When the reaction Ge-Se + NH3 → Ge-NH2 + H-Se of one molecule with one Ge-Se bond in a-GeSe2 (at one 2.4 Å bond picked for a low transition state, with the attacked Ge bonded to 4 Se, and the leaving Se to 2 Ge at an angle of 79° to the bond, before the molecule comes) is calculated with r²SCAN+rVV10 (remark: a learned potential made the glass), the net Bader charge of the germanium atom under attack is 0.99 e and the net Bader charge on the departing Se is -0.50 e. We ran rev-vdW-DF2 on SiH3 on N(CH3)2-covered, Si-terminated NbSi2(10-12) (N(CH3)2 coverage 3.9 nm⁻²) (1.53 nm² cell) and found that its net adsorbate charge (Bader partitioning of the electron density) is -0.30 e, its ΔΦ_ads is 0.01 eV and its highest harmonic vibrational frequency of the adsorbate is 2196 cm-1.